- Ni14RhPt (space group Amm2): DFT (r2SCAN) spontaneous magnetization 0.74 T, spin polarisation at the Fermi level -69 %
- TaNiRuZn (space group F-43m): DFT (r2SCAN) spontaneous magnetization 0.090 T, spin polarisation at the Fermi level -9 %
- Pu4C2Br5 (space group C2/m): r²SCAN+rVV10 spontaneous magnetization 0.90 T, spin polarisation at the Fermi level 100 %
- CuCdPu2O8 (space group Cmmm): DFT (r2SCAN) spontaneous magnetization 0.23 T
- Co3Mn3S8 (space group R-3m): DFT (r2SCAN) spontaneous magnetization 0.20 T, spin polarisation at the Fermi level 77 %
- Ti3Co2Al (space group P4/mmm): DFT (r2SCAN) spontaneous magnetization 0.38 T, spin polarisation at the Fermi level 64 %
- Na6AgBr8 (space group Fm-3m): r²SCAN+rVV10 spontaneous magnetization 0.029 T, spin polarisation at the Fermi level -100 %
- Rb3GdBr2Cl4 (space group C2): r²SCAN+rVV10 spontaneous magnetization 0.21 T
- Cu2NbV3(PO4)6 (space group P1): r²SCAN+U spontaneous magnetization 0.10 T
- Cu3Cr4Se8 (space group Imm2): DFT (r2SCAN) spontaneous magnetization 0.44 T, spin polarisation at the Fermi level 64 %
- Y5Ir4Pd (space group P4/mmm): DFT (r2SCAN) spontaneous magnetization 0.013 T, spin polarisation at the Fermi level 13 %
- Na2TlCaF8 (space group Pmmm): DFT (r2SCAN) spontaneous magnetization 0.074 T, spin polarisation at the Fermi level -100 %